With PET-OMat-S (machine-learned potential), we obtain for Cu1 Rh1 Ti4 (P4/mmm) a mean atomic volume of 15 A^3/atom.
Calculations on Ba1 Cu1 In3 (Pm-3m) with HSE06 yield a mean atomic volume of 28 A^3/atom.
With r2SCAN+D3(BJ), we obtain for MgLaAg2Hg2 (P-3m1) a mean atomic volume of 23 A^3/atom.
Calculations on Mg3 Se2 Te1 (I-4m2) with PBEsol yield a mean atomic volume of 28 A^3/atom.
Calculations on Ca2 In1 Pd3 (R-3m) with r2SCAN+D3(BJ)-ATM yield a mean atomic volume of 20 A^3/atom.
With GAM, we obtain for Bi1 La3 Se3 (C2/m) a mean atomic volume of 39 A^3/atom.
With r²SCAN, we obtain for TiNbMo2 (Pm) a mean atomic volume of 16 A^3/atom.
Calculations on Be1 Se2 Te3 Zn4 (Cm) with PBE0 yield a mean atomic volume of 25 A^3/atom.
Calculations on Ba1 Hf2 O6 Pb1 (Cm) with LDA yield a mean atomic volume of 15 A^3/atom.
With HSE06, we obtain for Al1 N7 Sc6 (Immm) (-1.6% isotropic strain within the (001) plane) a mean atomic volume of 11 A^3/atom.
Calculations on Li2 Nb1 O6 Ta1 (Amm2) (+1% isotropic strain within the (001) plane) with vdW-DF2 yield a mean atomic volume of 15 A^3/atom.
Calculations on Fe1 Ni2 Te4 (C2/m) (at 10 gigapascals) with LDA yield a mean atomic volume of 18 A^3/atom.